First-principles data

crystal & system & theory & remark & overall reaction energy per atom removed [eV] \\
\hline
HfF4(100) with one added HfF4 unit & reaction Hf* + 4 F* + 4 HCOOH(g) → Hf(HCOO)4(g) + 4 HF(g) at the added Hf atom (originally bonded to 6 F), A = 1.52 nm² per surface cell & rev-vdW-DF2//r2SCAN+rVV10 & r2SCAN+rVV10 missed its lab check on which materials etch & 2.30 \\